Relaxed structures from a DFT study of In at the Σ9 (111)/(-1-15)[1-10] asymmetric tilt grain boundary in fcc Cu

They can include metastable forms and reference structures, such as a clean host or a free molecule. Learned potentials proposed many of the starting structures, and made any amorphous part.

A slab (216 Cu and 1 In atoms), relaxed in r2SCAN with the first 36 atoms held:
217
Lattice="7.5851 0 0 0 13.1378 0 0 0 36.36" pbc="T T F"
Cu 0.634 2.524 16.839
Cu 3.162 2.524 16.839
Cu 5.69 2.524 16.839
Cu 1.898 9.424 17.022
Cu 4.426 9.424 17.022
Cu 6.955 9.424 17.022
Cu 0.634 4.901 17.358
Cu 3.162 4.901 17.358
Cu 5.69 4.901 17.358
Cu 0.634 11.555 17.568
Cu 3.162 11.555 17.568
Cu 5.69 11.555 17.568
Cu 1.898 0.599 17.704
Cu 4.426 0.599 17.704
Cu 6.955 0.599 17.704
Cu 0.634 7.413 17.713
Cu 3.162 7.413 17.713
Cu 5.69 7.413 17.713
Cu 1.898 3.541 19.184
Cu 4.426 3.541 19.184
Cu 6.955 3.541 19.184
Cu 0.634 10.026 19.457
Cu 3.162 10.026 19.457
Cu 5.69 10.026 19.457
Cu 0.634 1.389 19.61
Cu 3.162 1.389 19.61
Cu 5.69 1.389 19.61
Cu 0.634 5.734 19.612
Cu 3.162 5.734 19.612
Cu 5.69 5.734 19.612
Cu 1.898 12.249 19.642
Cu 4.426 12.249 19.642
Cu 6.955 12.249 19.642
Cu 1.898 7.91 19.709
Cu 4.426 7.91 19.709
Cu 6.955 7.91 19.709
In 0.629 9.788 5.168
Cu 1.909 11.91 6.425
Cu 6.982 11.915 6.426
Cu 0.648 5.73 6.521
Cu 3.177 5.732 6.526
Cu 5.703 5.731 6.526
Cu 4.446 11.912 6.46
Cu 1.902 7.94 6.76
Cu 4.435 7.937 6.794
Cu 6.964 7.936 6.759
Cu 4.446 1.249 7.035
Cu 1.919 1.257 7.034
Cu 6.974 1.258 7.036
Cu 1.911 3.777 7.606
Cu 4.44 3.77 7.605
Cu 6.969 3.777 7.605
Cu 3.185 10.069 7.564
Cu 5.709 10.07 7.562
Cu 0.656 10.134 7.745
Cu 0.651 12.705 8.386
Cu 3.174 12.691 8.367
Cu 5.714 12.691 8.368
Cu 1.914 6.168 8.536
Cu 4.442 6.17 8.536
Cu 6.97 6.167 8.536
Cu 3.178 2.048 9.002
Cu 5.706 2.047 9.003
Cu 0.65 2.052 9.003
Cu 1.931 8.551 9.149
Cu 4.449 8.562 9.143
Cu 6.967 8.551 9.148
Cu 1.928 10.978 9.717
Cu 4.442 10.968 9.688
Cu 6.956 10.976 9.714
Cu 0.647 4.419 9.77
Cu 3.177 4.418 9.769
Cu 5.702 4.417 9.77
Cu 1.916 0.307 10.421
Cu 4.44 0.302 10.413
Cu 6.965 0.308 10.421
Cu 0.649 6.886 10.565
Cu 3.178 6.886 10.566
Cu 5.706 6.886 10.567
Cu 1.909 2.714 11.107
Cu 4.437 2.708 11.107
Cu 6.965 2.715 11.107
Cu 0.648 9.298 11.183
Cu 3.177 9.297 11.182
Cu 5.704 9.297 11.182
Cu 1.906 5.148 11.829
Cu 4.435 5.148 11.827
Cu 6.964 5.148 11.829
Cu 0.641 11.71 11.758
Cu 3.174 11.71 11.76
Cu 5.696 11.71 11.758
Cu 0.641 1.033 12.501
Cu 3.17 1.033 12.505
Cu 5.699 1.032 12.504
Cu 1.908 7.621 12.654
Cu 4.437 7.622 12.652
Cu 6.966 7.621 12.654
Cu 0.64 3.451 13.182
Cu 3.17 3.453 13.181
Cu 5.696 3.452 13.181
Cu 1.905 10.011 13.236
Cu 4.433 10.012 13.231
Cu 6.96 10.011 13.236
Cu 1.901 12.434 13.775
Cu 4.43 12.437 13.777
Cu 6.959 12.435 13.775
Cu 0.639 5.856 13.87
Cu 3.168 5.856 13.869
Cu 5.696 5.855 13.869
Cu 1.904 1.811 14.592
Cu 4.432 1.809 14.593
Cu 6.96 1.811 14.592
Cu 0.64 8.385 14.807
Cu 3.169 8.384 14.807
Cu 5.696 8.384 14.807
Cu 1.901 4.141 15.292
Cu 4.429 4.139 15.293
Cu 6.958 4.141 15.292
Cu 0.633 10.786 15.262
Cu 3.163 10.785 15.259
Cu 5.688 10.784 15.26
Cu 0.637 0.06 15.727
Cu 3.165 0.058 15.727
Cu 5.695 0.058 15.727
Cu 1.9 6.534 15.861
Cu 4.429 6.532 15.861
Cu 6.957 6.534 15.861
Cu 0.639 2.892 21.511
Cu 3.167 2.891 21.511
Cu 5.695 2.892 21.51
Cu 1.903 0.658 21.645
Cu 4.431 0.659 21.646
Cu 6.96 0.658 21.645
Cu 1.903 5.022 21.621
Cu 4.431 5.022 21.62
Cu 6.959 5.022 21.62
Cu 1.904 9.425 21.642
Cu 4.433 9.425 21.643
Cu 6.962 9.426 21.642
Cu 0.639 7.206 21.715
Cu 3.167 7.206 21.716
Cu 5.695 7.206 21.715
Cu 0.639 11.579 21.662
Cu 3.168 11.579 21.663
Cu 5.696 11.579 21.663
Cu 1.912 2.144 23.637
Cu 4.441 2.145 23.638
Cu 6.969 2.144 23.637
Cu 0.646 4.31 23.67
Cu 3.175 4.31 23.671
Cu 5.703 4.31 23.67
Cu 1.91 6.489 23.738
Cu 4.438 6.489 23.738
Cu 6.967 6.489 23.738
Cu 0.647 8.694 23.723
Cu 3.175 8.694 23.722
Cu 5.704 8.694 23.722
Cu 1.911 10.879 23.722
Cu 4.439 10.878 23.722
Cu 6.968 10.879 23.722
Cu 0.647 13.073 23.699
Cu 3.175 13.073 23.698
Cu 5.704 13.073 23.698
Cu 0.647 1.407 25.727
Cu 3.175 1.407 25.727
Cu 5.704 1.407 25.727
Cu 1.911 3.588 25.738
Cu 4.439 3.589 25.739
Cu 6.968 3.588 25.738
Cu 0.647 5.767 25.781
Cu 3.175 5.767 25.781
Cu 5.704 5.767 25.781
Cu 1.911 7.962 25.786
Cu 4.439 7.962 25.786
Cu 6.968 7.962 25.786
Cu 0.646 10.154 25.784
Cu 3.174 10.154 25.783
Cu 5.703 10.154 25.783
Cu 1.91 12.348 25.768
Cu 4.439 12.348 25.767
Cu 6.967 12.348 25.768
Cu 1.921 0.682 27.801
Cu 4.449 0.682 27.8
Cu 6.977 0.682 27.801
Cu 0.655 2.866 27.799
Cu 3.184 2.866 27.798
Cu 5.712 2.866 27.798
Cu 1.92 5.048 27.828
Cu 4.448 5.048 27.828
Cu 6.976 5.048 27.828
Cu 0.656 7.239 27.841
Cu 3.185 7.239 27.84
Cu 5.713 7.239 27.84
Cu 1.92 9.43 27.84
Cu 4.448 9.43 27.84
Cu 6.976 9.43 27.84
Cu 0.656 11.623 27.827
Cu 3.184 11.623 27.827
Cu 5.713 11.623 27.827
Cu 1.924 2.139 29.845
Cu 4.453 2.139 29.845
Cu 6.981 2.139 29.845
Cu 0.66 4.321 29.863
Cu 3.188 4.321 29.863
Cu 5.716 4.321 29.863
Cu 1.925 6.511 29.879
Cu 4.453 6.511 29.88
Cu 6.981 6.511 29.879
Cu 0.66 8.703 29.882
Cu 3.188 8.704 29.882
Cu 5.716 8.703 29.882
Cu 1.924 10.898 29.872
Cu 4.452 10.898 29.872
Cu 6.981 10.899 29.872
Cu 0.661 13.091 29.851
Cu 3.189 13.092 29.851
Cu 5.717 13.091 29.851

A slab (215 Cu and 1 In atoms), relaxed in r2SCAN with the first 36 atoms held:
216
Lattice="7.5851 0 0 0 13.1378 0 0 0 36.36" pbc="T T F"
Cu 0.634 2.524 16.839
Cu 3.162 2.524 16.839
Cu 5.69 2.524 16.839
Cu 1.898 9.424 17.022
Cu 4.426 9.424 17.022
Cu 6.955 9.424 17.022
Cu 0.634 4.901 17.358
Cu 3.162 4.901 17.358
Cu 5.69 4.901 17.358
Cu 0.634 11.555 17.568
Cu 3.162 11.555 17.568
Cu 5.69 11.555 17.568
Cu 1.898 0.599 17.704
Cu 4.426 0.599 17.704
Cu 6.955 0.599 17.704
Cu 0.634 7.413 17.713
Cu 3.162 7.413 17.713
Cu 5.69 7.413 17.713
Cu 1.898 3.541 19.184
Cu 4.426 3.541 19.184
Cu 6.955 3.541 19.184
Cu 0.634 10.026 19.457
Cu 3.162 10.026 19.457
Cu 5.69 10.026 19.457
Cu 0.634 1.389 19.61
Cu 3.162 1.389 19.61
Cu 5.69 1.389 19.61
Cu 0.634 5.734 19.612
Cu 3.162 5.734 19.612
Cu 5.69 5.734 19.612
Cu 1.898 12.249 19.642
Cu 4.426 12.249 19.642
Cu 6.955 12.249 19.642
Cu 1.898 7.91 19.709
Cu 4.426 7.91 19.709
Cu 6.955 7.91 19.709
Cu 5.708 5.738 6.533
Cu 0.649 5.759 6.53
Cu 3.182 5.758 6.529
Cu 1.919 11.821 6.478
Cu 4.446 11.899 6.489
Cu 6.977 11.899 6.489
In 1.921 1.384 6.56
Cu 4.444 7.942 6.808
Cu 6.964 7.942 6.807
Cu 1.912 7.952 6.805
Cu 4.495 1.25 7.037
Cu 6.931 1.25 7.037
Cu 1.916 3.849 7.627
Cu 4.445 3.772 7.602
Cu 6.972 3.772 7.603
Cu 0.647 10.044 7.59
Cu 3.191 10.045 7.591
Cu 5.712 10.06 7.582
Cu 0.654 12.69 8.392
Cu 3.182 12.69 8.391
Cu 5.711 12.69 8.402
Cu 1.916 6.186 8.55
Cu 4.444 6.163 8.546
Cu 6.973 6.163 8.546
Cu 0.653 2.05 9.012
Cu 3.18 2.049 9.012
Cu 5.709 2.049 9.023
Cu 1.919 8.558 9.166
Cu 4.449 8.551 9.162
Cu 6.973 8.55 9.162
Cu 1.914 10.963 9.689
Cu 4.445 10.957 9.698
Cu 6.968 10.957 9.699
Cu 0.649 4.421 9.777
Cu 3.178 4.421 9.778
Cu 5.706 4.416 9.773
Cu 1.914 0.312 10.402
Cu 4.442 0.305 10.424
Cu 6.972 0.306 10.425
Cu 0.649 6.887 10.581
Cu 3.18 6.886 10.581
Cu 5.707 6.88 10.578
Cu 1.911 2.717 11.114
Cu 4.441 2.715 11.12
Cu 6.965 2.716 11.121
Cu 0.648 9.3 11.189
Cu 3.176 9.3 11.189
Cu 5.705 9.292 11.193
Cu 1.908 5.149 11.837
Cu 4.436 5.145 11.835
Cu 6.965 5.145 11.835
Cu 0.646 11.711 11.752
Cu 3.167 11.711 11.752
Cu 5.699 11.708 11.753
Cu 0.646 1.031 12.5
Cu 3.168 1.03 12.5
Cu 5.699 1.032 12.505
Cu 1.909 7.623 12.661
Cu 4.437 7.622 12.661
Cu 6.967 7.622 12.661
Cu 0.642 3.452 13.185
Cu 3.169 3.451 13.186
Cu 5.698 3.453 13.193
Cu 1.905 10.013 13.237
Cu 4.432 10.016 13.234
Cu 6.963 10.016 13.234
Cu 1.902 12.435 13.777
Cu 4.431 12.436 13.774
Cu 6.96 12.436 13.774
Cu 0.64 5.856 13.873
Cu 3.169 5.856 13.874
Cu 5.697 5.856 13.872
Cu 1.904 1.81 14.593
Cu 4.431 1.81 14.589
Cu 6.963 1.81 14.589
Cu 0.64 8.387 14.811
Cu 3.17 8.387 14.812
Cu 5.698 8.387 14.807
Cu 1.901 4.141 15.294
Cu 4.429 4.141 15.296
Cu 6.959 4.141 15.296
Cu 0.633 10.787 15.26
Cu 3.163 10.787 15.26
Cu 5.69 10.787 15.259
Cu 0.638 0.06 15.727
Cu 3.167 0.06 15.728
Cu 5.694 0.06 15.727
Cu 1.901 6.535 15.862
Cu 4.43 6.535 15.862
Cu 6.957 6.535 15.862
Cu 0.64 2.892 21.511
Cu 3.168 2.892 21.511
Cu 5.696 2.892 21.511
Cu 1.904 0.658 21.645
Cu 4.432 0.658 21.645
Cu 6.96 0.658 21.644
Cu 1.903 5.022 21.62
Cu 4.431 5.022 21.619
Cu 6.96 5.022 21.619
Cu 1.904 9.426 21.642
Cu 4.433 9.426 21.642
Cu 6.961 9.426 21.642
Cu 0.639 7.206 21.716
Cu 3.167 7.206 21.716
Cu 5.696 7.206 21.715
Cu 0.64 11.579 21.663
Cu 3.168 11.579 21.663
Cu 5.696 11.579 21.662
Cu 1.913 2.144 23.637
Cu 4.441 2.144 23.637
Cu 6.97 2.144 23.637
Cu 0.647 4.31 23.67
Cu 3.176 4.31 23.67
Cu 5.704 4.311 23.67
Cu 1.911 6.489 23.738
Cu 4.439 6.489 23.738
Cu 6.967 6.489 23.738
Cu 0.648 8.694 23.722
Cu 3.176 8.694 23.722
Cu 5.705 8.694 23.722
Cu 1.911 10.879 23.722
Cu 4.44 10.879 23.722
Cu 6.968 10.879 23.721
Cu 0.647 13.074 23.697
Cu 3.176 13.074 23.698
Cu 5.705 13.073 23.697
Cu 0.648 1.407 25.726
Cu 3.176 1.407 25.727
Cu 5.704 1.407 25.727
Cu 1.912 3.589 25.737
Cu 4.44 3.589 25.737
Cu 6.968 3.589 25.737
Cu 0.648 5.767 25.781
Cu 3.176 5.767 25.781
Cu 5.705 5.767 25.781
Cu 1.912 7.962 25.785
Cu 4.441 7.962 25.785
Cu 6.969 7.962 25.785
Cu 0.647 10.154 25.783
Cu 3.176 10.154 25.783
Cu 5.704 10.154 25.783
Cu 1.911 12.349 25.767
Cu 4.44 12.349 25.767
Cu 6.968 12.349 25.767
Cu 1.922 0.682 27.8
Cu 4.45 0.682 27.8
Cu 6.978 0.682 27.8
Cu 0.656 2.867 27.798
Cu 3.185 2.867 27.798
Cu 5.713 2.867 27.798
Cu 1.921 5.048 27.827
Cu 4.449 5.048 27.827
Cu 6.977 5.048 27.827
Cu 0.657 7.239 27.84
Cu 3.186 7.239 27.84
Cu 5.714 7.239 27.84
Cu 1.921 9.431 27.839
Cu 4.449 9.431 27.839
Cu 6.977 9.431 27.839
Cu 0.657 11.624 27.826
Cu 3.185 11.624 27.826
Cu 5.714 11.624 27.826
Cu 1.925 2.139 29.845
Cu 4.454 2.139 29.845
Cu 6.982 2.139 29.845
Cu 0.661 4.321 29.862
Cu 3.189 4.322 29.863
Cu 5.717 4.322 29.862
Cu 1.925 6.511 29.879
Cu 4.454 6.511 29.879
Cu 6.982 6.511 29.879
Cu 0.661 8.704 29.881
Cu 3.189 8.704 29.881
Cu 5.718 8.704 29.882
Cu 1.925 10.899 29.871
Cu 4.454 10.899 29.871
Cu 6.982 10.899 29.872
Cu 0.662 13.092 29.851
Cu 3.19 13.092 29.85
Cu 5.718 13.092 29.851
